DFT results

Task: estimate the PET-OMAD-S (machine-learned potential) result for PbCdSeTe (P3m1) (remark: without LO-TO splitting).
Answer: highest-frequency Γ mode without LO–TO splitting 169 cm-1

Q: What does PBEsol give for GaAlO3 (Pm-3m)?
A: The theoretical density is 4.997 g/cm3, the average nearest-neighbor distance is 1.969 Å, the length of lattice vector a is 3.636 Å and the mean bond length between the Ga site and its 12 nearest neighbours is 2.571 Å.

Task: estimate the RPBE result for elpasolite Cs<sub>2</sub>NaLaCl<sub>6</sub>.
Answer: bulk modulus B<sub>0</sub> 18 GPa

Task: estimate the r2SCAN result for Sn<sub>2</sub>ZnO<sub>3</sub> (Cmm2).
Answer: volume per atom 17.7 A^3/atom

Task: estimate the PBE+D3(BJ) result for Mo<sub>3</sub>VS<sub>4</sub>Se<sub>4</sub> (P3m1) (+0.5% (0001) biaxial strain).
Answer: net spin moment 0.07 μB per atom

Q: What does r2SCAN+D3(BJ) give for Ti2ZrS6 (P-3m1)?
A: The theoretical density is 3.454 g/cm3, the average nearest-neighbor distance is 2.469 Å, the length of lattice vector a is 3.503 Å, the lattice parameter c is 17.16 Å and the mean bond length between the Ti site and its 6 nearest neighbours is 2.440 Å.

Task: estimate the WC result for cubic perovskite SrZrO<sub>3</sub> (remark: without LO-TO splitting).
Answer: highest-frequency Γ mode without LO–TO splitting 584 cm-1

Task: estimate the r2SCAN result for La3Ru8B6 (Fmmm) (+3.6% shear strain between [100] and [001]).
Answer: average nearest-neighbor distance 2.307 Å, shortest La–neighbor distance in the first coordination shell 3.045 Å and maximum first-shell La–neighbour separation r<sub>max</sub> 3.729 Å

Q: What does PBE+D3(BJ) give for ZnSnO<sub>2</sub> (P4mm)?
A: The length of lattice vector a is 3.888 Å, the lattice parameter c is 4.438 Å, the theoretical density is 5.349 g/cm3 and the average nearest-neighbor distance is 2.075 Å.

Task: estimate the PBE result for PdHgPb<sub>4</sub> (I422) (uniaxial strain ε = -2% along [001]).
Answer: N(E) within ~0.2 eV of E<sub>F</sub> 0.412 states/eV per atom, strain energy per atom 1.627 meV atom⁻¹ and stress along the uniaxial loading direction (positive for tension) -1.033 GPa

Task: estimate the PBEsol result for MgNd<sub>2</sub>Cu<sub>2</sub> (P4/mbm) (under biaxial strain of -2.4% in the (001) plane, other dimensions fixed).
Answer: net spin moment 1.48 μB per atom

Q: What does r2SCAN give for InGaS3 (C2/m) (+1% biaxial strain in the (001) plane, other dimensions held) (remark: doubtful)?
A: The harmonic mean of the directional hole effective masses is 1.028 m_e.

Task: estimate the PBE result for Co4GaGe3 (Pmc21) (at 3 GPa).
Answer: calculated band-gap energy 0.00 eV

Q: What does PBE give for ZnIn<sub>2</sub>GeO<sub>6</sub> (R-3) (remark: doubtful)?
A: The harmonic mean of the directional hole effective masses is 1.352 m_e.

Q: What does vdW-DF give for NbWMo<sub>2</sub>S<sub>8</sub> (Imm2) (-0.5% (010) biaxial strain)?
A: The N(E) within ~0.4 eV of E<sub>F</sub> is 0.243 states/eV per atom, the strain energy per atom is 0.734 meV atom⁻¹ and the average of the two in-plane principal stresses (tension taken as positive) is -1.173 GPa.

Q: What does PBE give for a 2D sheet of CoSb<sub>2</sub>Te<sub>4</sub>?
A: The vacuum work function is 4.11 eV.

Q: What does rev-vdW-DF2 give for NbMoSSe<sub>3</sub> (P3m1) (under biaxial strain of +1% in the (0001) plane, other dimensions fixed)?
A: The average nearest-neighbor distance is 2.540 Å, the shortest Mo–neighbor distance in the first coordination shell is 2.449 Å and the maximum first-shell Mo–neighbour separation r<sub>max</sub> is 2.565 Å.

Task: estimate the PBE result for WGePbO<sub>6</sub> (P2) (remark: doubtful: it includes the strain energy of another functional's geometry).
Answer: heat of formation -1.65 eV/atom

Q: What does r2SCAN give for Sr<sub>3</sub>CoCrO<sub>6</sub> (R-3c)?
A: The net spin moment is 0.27 μB per atom.

Q: What does PBE+D3(BJ) give for Sb4Se3S3 (Pmn21) (-1.6% biaxial strain in the (010) plane)?
A: The length of lattice vector a is 3.854 Å, the lattice parameter b is 11.68 Å, the lattice parameter c is 10.96 Å, the theoretical density is 5.523 g/cm3, the average nearest-neighbor distance is 2.605 Å and the shortest Se–neighbor distance in the first coordination shell is 2.645 Å.

Q: What does r2SCAN give for Ta<sub>3</sub>Zn (Pmm2) (remark: doubtful: it includes the strain energy of another functional's geometry)?
A: The heat of formation is 0.19 eV/atom.

Task: estimate the PET-OMat-S (machine-learned potential) result for ordered PtGe<sub>0.125</sub>Si<sub>0.875</sub> (Pm).
Answer: volume per atom 15.5 A^3/atom

Task: estimate the LDA result for WTaSe3Te (P3m1).
Answer: N(E) within ~0.2 eV of E<sub>F</sub> 0.469 states/eV per atom

Task: estimate the LDA result for BiMnS<sub>3</sub> (C2/m).
Answer: largest atomic spin magnetic moment 2.425 μ_B